According to r²SCAN+rVV10, Mg and Sn co-doped wurtzite GaN (25% and 25% of cation sites, respectively) (zero external stress, random alloy modelled by one Ga₂₄Mg₁₂Sn₁₂N₄₈ SQS) has an effective coordination number of N of 3.9 and a mean bond length of N of 2.005 Å. At the r²SCAN+rVV10 level, Zn and Ta co-doped wurtzite AlN (8.33% and 4.17% of cation sites, respectively) (zero external stress, random alloy modelled by one Al₄₂Zn₄Ta₂N₄₈ SQS) shows an effective coordination number of N of 3.9 and a mean bond length of N of 1.901 Å. At the r²SCAN+rVV10 level, Mg and Hf co-doped wurtzite AlN (12.5% and 12.5% of cation sites, respectively) (zero external stress, random alloy modelled by one Al₃₆Mg₆Hf₆N₄₈ SQS) shows an effective coordination number of N of 3.8 and a mean bond length of N of 1.925 Å. At the r²SCAN+rVV10 level, Mg and W co-doped wurtzite GaN (37.5% and 12.5% of cation sites, respectively) (zero external stress, random alloy modelled by one Ga₂₄Mg₁₈W₆N₄₈ SQS) shows an effective coordination number of N of 3.6 and a mean bond length of N of 1.962 Å.